K4NpS5 (I4/m) by r2SCAN+rVV10 shifted to the HSE06 gap → n_⊥c (λ = 589 nm) 2.59, c-axis refractive index at 589 nm 3.47